DFT results

Crystal  Case  Method  Ionization potential [eV]
phase III KNO3(11-20) surface  11.0 Å thick film  DFT-r2SCAN  6.41